Calculated properties

r2SCAN predicts that As3In6P2Sb in P3m1 (biaxial ε_∥ = +3%, (0001) plane) has an atomic volume of 23.8 Å3/atom.
PBE gives In2PAs in P-4m2 (at 1 GPa) an atomic volume of 27.5 Å3/atom.
PBE predicts that a sheet of HfNI (+2% biaxial strain in its plane) (remark: without LO-TO splitting) has an ω_max(Γ) of 667 cm⁻¹.
RPBE predicts that CdCu3Mg2Sb4 in P-42m has a mean density of states in a window of roughly ±0.2 eV centred on E_F of 0.467 states/eV per atom.
PET-OMat-S (machine-learned potential) predicts that IrPdGeSi in Pmn21 has a lowest q = 0 optical phonon frequency ν_opt (minus sign if imaginary) of 84.19 cm⁻¹.
EAM (force field) gives Al8CoNi7 in Pmmm a bulk modulus B of 162 GPa.
rev-vdW-DF2 gives AsB6N5 in R32 a m_e* of 0.74 m_0.
Measurements on unstrained LiTaO3 (R3c) find a = 5.154, c = 13.781 Å (single crystal, 298 K, congruent composition). Measurements on unstrained LiTaO3 (trigonal, R3c) find a density of 7.454 g/cm³ (298 K, X-ray density). PBEsol predicts that ferroelectric lithium tantalate in R3c (biaxial ε_∥ = -3%, (0001) plane) has a unit-cell edge length a of 4.990 angstrom, a lattice constant c of 14.05 angstrom, a volumetric mass density of 7.757 g/cm^3, a mean nearest-neighbour distance of 1.921 angstrom, a shortest Li nearest-neighbour distance of 1.965 angstrom and a maximum distance from Li to its first-shell neighbors of 2.225 angstrom.